Calculated properties

| formula | space group | method | result |
|---|---|---|---|
| (NH4)2NaFeF6 | Fm-3m | r2SCAN+U | ⟨μ_spin(Fe)⟩ including induced moments 5 μB |
| AlTaO4 | I41md | HSE06 | calculated smallest valence-to-conduction band separation at the same k-point 4.31 eV; calculated band gap including spin-orbit coupling 4.29 eV; calculated min. direct gap (incl. SOC) 4.29 eV |
| O₈SrV₃ | C2/m | r2SCAN+U | average Bader charge of Sr 1.71 e; average Bader charge of V 2.29 e; average Bader charge of O -1.07 e |
| CrO₆V₂ | P4₂/mnm | r2SCAN+U | Fermi-level DOS projected onto Cr 3d orbitals (per eV per Cr atom) 0.052; Fermi-level DOS projected onto V 3d orbitals (per eV per V atom) 0.22; Fermi-level DOS projected onto O 2p orbitals (per eV per O atom) 0.040 |
| Dy2CuGe4O12 | P-1 | r2SCAN+U | minimum Ge–O interatomic distance 1.73 angstrom; minimum Cu–O interatomic distance 1.96 angstrom; minimum Dy–O interatomic distance 2.25 angstrom |
| AgCo(SeO4)2 | C2/m | r2SCAN+U | E_form -0.79 eV atom⁻¹ |
| GaMn₃V₄ | Pmmm | r2SCAN | interband ε2 averaged over 800–2500 nm 31 |
| AlLaY | I4mm | r2SCAN | average Bader charge of La 0.61 e; average Bader charge of Y 0.84 e; average Bader charge of Al -1.45 e |
| LaY2MgCo | P4/mmm | r2SCAN | ⟨V_Bader⟩(La) 29.3 Å3; ⟨V_Bader⟩(Y) 23.7 Å3; ⟨V_Bader⟩(Mg) 40.9 Å3; ⟨V_Bader⟩(Co) 29.9 Å3 |
| Br₆GaRb₂Ti | P2₁/c | r2SCAN+U+rVV10 | energy above hull (E_hull) 56 meV/atom; density 3.93 g/cm3 |
| Mn₃O₈Te | Cmc2₁ | r2SCAN+U | elastic constant C11 236 GPa; elastic constant C12 75.2 GPa; elastic constant C13 79.7 GPa; elastic constant C22 198 GPa; elastic constant C23 70.6 GPa; elastic constant C33 213 GPa |
| CCoFe₂Ga | C2/m | r2SCAN | plasma frequency 2.38 eV; root-mean-square Fermi velocity 2.17 ×10⁵ m/s; bulk resistivity × electron mean free path 20.1 ×10⁻¹⁶ Ω m²; plasma frequency along the direction where it is lowest 1.97 eV; maximum Drude plasma frequency 2.63 eV; electrical resistivity times electron mean free path (ρ·λ) for transport along the best axis 17.2 ×10⁻¹⁶ Ω m² |
| B₅Lu₃O₁₂ | Pmna | r2SCAN | energy above hull (E_hull) 0.0 meV/atom; atomisation energy per atom 7.05 eV atom⁻¹; density 7.08 g/cm3 |
| AlBa₂LiSi₂ | Ibam | r2SCAN | bulk resistivity times mean free path along the axis where the product is largest 411 ×10⁻¹⁶ Ω m² |
| Fe₅Ti₆ | Immm | r2SCAN | interband contribution to ε2 at 3 eV 28; interband contribution to ε2 at 5 eV 9.7 |
| ZrPtZn5 | P4/mmm | r2SCAN | shear modulus of elasticity 49.5 GPa; Young's modulus 130 GPa; Poisson's ratio ν 0.31; density 8.74 g/cm3; bulk modulus 113 GPa; universal anisotropic index 2.4 |